First-principles data

## Cr3Ni (space group Cmmm)
MS-PBEl results
computed band gap: 0.00 eV

## SrCu (space group Pm-3m)
PBEsol+D3(BJ) results
formation energy: 0.12 eV per atom

## TiTaPt2AlCu3 (space group Pmm2)
OFR2 results
density of states within about 0.2 eV of the Fermi level: 0.613 states/eV per atom

## BaHgZn2 (space group R3m), cell parameters taken from BaMgZn2
vdW-DF-cx results
density of states within about 0.2 eV of the Fermi level: 0.663 states/eV per atom
mean Fermi velocity: 4.866 10⁵ m/s

## K4AuCuAsP (space group Cm), pressurized to 1 GPa
PET-OMat-S (machine-learned potential) results
volume: 27.4 Å³ per atom

## NbPd (space group P4/nmm)
PET-MAD-S 1.6 (machine-learned potential) results
lowest optical phonon at the zone centre (negative if imaginary): 130.5 cm⁻¹

## MoPt2Se6 (space group C2/m)
r2SCAN+rVV10 results
net magnetic moment: 0.23 μB per atom

## LaPbO2Br (space group I4mm)
SevenNet-l3i5+D3(BJ) (machine-learned potential) results
volume: 22.0 Å³ per atom

## Pb3Sn2ZnS6 (space group C2/m)
hybrid DFT (HSE06) results
computed band gap: 0.74 eV

## TiCrB4 (space group P6/mmm), cell parameters taken from MnCrB4
hybrid DFT (HSE06) results
density of states within about 0.4 eV of the Fermi level: 0.256 states/eV per atom

## SrIr2P2 (space group I4/mmm), ε_[110] = +1.5%, uniaxial
hybrid DFT (HSE06) results
volume: 18.6 Å³ per atom

## PbGe2Si5 (space group Pmm2)
DFT (r2SCAN) results
formation energy: 0.16 eV per atom

## HfVSe2Te2 (space group P3m1), pressurized to 1.5 GPa
r2SCAN+rVV10 results
lattice constant a: 3.700 Å
lattice constant c: 12.55 Å
density: 7.173 g/cm³
mean distance to the nearest neighbour: 2.646 Å
mean distance from the V site to its 6 nearest neighbours: 2.632 Å

## VNi (space group P4/mmm)
MEAM (force field) results
elastic constant C11: 291.5 GPa
elastic constant C12: 120.7 GPa
elastic constant C13: 151.2 GPa
elastic constant C33: 439.4 GPa
elastic constant C44: 113.7 GPa

## Co6PdCu (space group Pmm2)
PET-OMat-S (machine-learned potential) results
volume: 11.6 Å³ per atom

## NiAu2In3 (space group P3m1)
PBEsol+DMFT results
largest lasting moment of a d shell in the paramagnet: 0.077 μB
largest instantaneous moment of a d shell: 0.950 μB
mass enhancement of the quasiparticles: 1.179

## Nb4CoP (space group P4/mcc)
LAK results
remark: doubtful: it includes the strain energy of another functional's geometry
formation energy: -0.36 eV per atom

## YSc2Al2N5 (space group C2/m), +1% biaxial strain in the (001) plane
hybrid DFT (HSE06) results
computed band gap: 1.87 eV

## PbSnTeSe (space group Pmm2)
CAM-B3LYP results
remark: doubtful
computed band gap: 2.80 eV

## TaRhCu2 (space group Pmmn)
DFT (r2SCAN) results
formation energy: -0.21 eV per atom

## In6TeSe2S3 (space group P3m1), ε_[11-20] = -1%, uniaxial
rev-vdW-DF2 results
energy relative to the unstrained cell: 0.518 meV/atom
uniaxial stress, positive in tension: -0.548 GPa

## WSnPt2S8 (space group C2/m)
GFN1-xTB (tight binding) results
volume: 20.3 Å³ per atom

## CaTiCl6 (space group R-3)
DFT (r2SCAN) results
bulk modulus: 21 GPa

## KBiSn2O6 (space group R3)
MACE-MPA-0 (machine-learned potential) results
shear modulus (Hill average): 57.03 GPa
Young's modulus (Hill average): 144.3 GPa
elastic constant C11: 200.9 GPa
elastic constant C12: 93.55 GPa
elastic constant C13: 51.23 GPa
elastic constant C33: 149.7 GPa